compound; space group; case; method; volume [Å³/atom]
molybdenum tantalum niobium carbide (MoTaNbC3); P3m1, No. 156; -; r²SCAN; 10.9
Ru-Ir compound Ru4Ir3; P3m1, No. 156; at 6 GPa; PET-OMAD-S (machine-learned potential); 13.4
scandium copper indium oxide (ScCu2InO4); P-3m1, No. 164; -2% isotropic strain within the (0001) plane; PET-OMAD-S+D3(BJ) (machine-learned potential); 12.5
La-Fe-Sn compound LaFe3Sn2; P6/mmm, No. 191; -0.8% isotropic strain within the (0001) plane; GGA-PBE; 19.2